First-principles data

Task: estimate the r²SCAN result for an O atom (bonded to 4 In; 3.88 Å from the defect) at interstitial H (charge +1; as a hydroxyl; nearest metals In at 2.6 Å, In at 2.6 Å, In at 2.7 Å, In at 2.7 Å and In at 2.8 Å) in amorphous In-Ga-Zn oxide (In:Ga:Zn = 5:1:3) (remark: not checked against measurements; a learned potential made the glass; without the cell's charged background, about 0.2 eV higher per unit of positive charge; with the core hole its sign may differ).
Answer: O 1s XPS binding energy shift (initial-state approximation) referenced to the mean of all O sites in the defect-free film 0.33 eV and O 1s BE shift (initial state only, same atom, defective minus pristine) 0.31 eV

Q: What does r²SCAN give for an O atom (bonded to 2 In and 2 Zn; 3.49 Å from the defect) at an O vacancy (charge 0; the missing O was bonded to 1 In, 1 Ga and 1 Zn; nearest metals Zn at 1.5 Å, Ga at 1.7 Å, In at 2.5 Å, In at 3.1 Å and Ga at 3.4 Å) in amorphous multicomponent oxide with In, Ga and Zn cations in a mole ratio of 3:2:1 (remark: such values missed their lab check; a learned potential made the glass)?
A: The electric quadrupole coupling constant C_Q of the O-17 nucleus is 2.52 MHz and the η (EFG) is 0.87.

Q: What does PBEsol ΔSCF on r²SCAN+rVV10 geometries give for a Ni atom (in C10H9Ni; bonded to 4 C, and to 4 Mo of the surface) of reacted NiCp2 (split into C10H9Ni (on Mo) and H (on Mo)) on clean Mo(110) surface (θ = 0.89 nm⁻²) (remark: not checked against measurements; other products may be lower; less sure for a transition metal in a compound)?
A: The shift in Ni 2p3/2 core ionisation energy (binding energy plus adsorbate-free surface work function) relative to nickel attached to 4 C in Ni(CO)₄ gas is -3.83 eV.

Q: What does HSE06 on r²SCAN geometries give for a Zn atom (bonded to 4 O at 1.90 to 2.19 Å) in amorphous multicomponent oxide with In, Ga and Zn cations in a mole ratio of 1:4:1 (defect-free, melt-quenched sample 7) (remark: such values missed their lab check; a learned potential made the glass)?
A: The nuclear quadrupole coupling constant C_Q of ⁶⁷Zn is 37.9 MHz.